* beta-Si3N4, Sb_N center, charge -1, spin 1/2, on the N site with 3 Si at a mean 1.74 Å, about Cs symmetry, nucleus: N with 3 Si at 1.71 to 1.73 Å, 4.51 Å from the atom with the most spin, mean of 2 alike: DD-PBE0 on HSE06 geometries (remark: this charge is never the stable one) ¹⁴N isotropic hyperfine coupling constant 4.87 MHz, ¹⁴N anisotropic hyperfine constant b (A∥ = a + 2b) 0.32 MHz, ¹⁴N quadrupole coupling constant e²qQ/h -2.09 MHz, spin density integrated over the atom's Voronoi cell 0.007 electrons